Simulation summary

According to r²SCAN, inverse Heusler Fe2CoGe (+2% biaxial strain in the (110) plane) has a density of electronic states g(E) within roughly 0.2 eV on either side of the Fermi level of 0.730 states/eV per atom, a ⟨v_F⟩ of 3.497 10⁵ m/s, a spin polarization near E_F of -45.50 %, a largest on-site spin moment of 2.841 μB, an E_strain of 10.32 meV atom⁻¹ and an average in-plane stress (σ_xx + σ_yy)/2 (tensile > 0) of 6.503 GPa.
At the r²SCAN level, Zr3AlN in Cmcm (+3% uniaxial strain along [001], other dimensions held) shows a mean nearest-neighbour distance of 2.413 Å, a shortest center-to-vertex distance in the Zr coordination polyhedron of 2.261 Å and a longest center-to-vertex distance in the Zr coordination polyhedron of 2.365 Å.
At the r2SCAN+D3(BJ) level, TaW3S4Se4 in Imm2 shows a cell volume per atom of 20 Å³ per atom.
According to vdW-DF-cx, CdFe3N4 in Pc has a density of electronic states g(E) within roughly 0.4 eV on either side of the Fermi level of 0.653 states/eV per atom.
At the HSE level, Ba4SbTe2I in I4/mmm shows a cell volume per atom of 44 Å³ per atom.
According to GGA-PBEsol, LaCo2B2 in I4/mmm (+3% uniaxial strain along [001], other dimensions held) has a density of electronic states g(E) within roughly 0.2 eV on either side of the Fermi level of 0.462 states/eV per atom, an E_strain of 6.794 meV atom⁻¹ and a uniaxial tensile stress (negative in compression) of 5.504 GPa.
At the HSE06+D3(BJ) level, C6H18B3Cl6N3Ge3 in R3c shows an enthalpy of formation of -0.5 eV atom⁻¹.
According to r²SCAN, V3NbCo2 in P4/mmm (remark: doubtful) has a bulk modulus of 184 GPa.
At the PBE+U level, Cd3FeGe2O8 in Pmc21 shows a cell volume per atom of 14 Å³ per atom.
At the PET-OMat-S (machine-learned potential) level, TiPdCuIn in F-43m shows a cell volume per atom of 16 Å³ per atom.
At the rMS-RPBEl level, Hf8NiPd in P4/mmm (+2% uniaxial strain along [110]) shows a density of electronic states g(E) within roughly 0.2 eV on either side of the Fermi level of 0.994 states/eV per atom.
At the rev-vdW-DF2 level, Zn2SnC2 in Imm2 shows a density of electronic states g(E) within roughly 0.2 eV on either side of the Fermi level of 0.297 states/eV per atom.
According to HSE, Ir7Ni2 in P-31m (on the lattice of Co7Ni2) has a density of electronic states g(E) within roughly 0.2 eV on either side of the Fermi level of 0.649 states/eV per atom.
According to GGA-PBEsol, TlGaF6 in R-3 has a bulk modulus of 29 GPa.
According to DSH, Na2SeS in P63mc (-0.8% biaxial strain in the (10-10) plane) has a calculated minimum direct band gap of 2.541 eV.
According to LDA, Ag7Cd in Fmmm has a density of electronic states g(E) within roughly 0.2 eV on either side of the Fermi level of 0.272 states/eV per atom.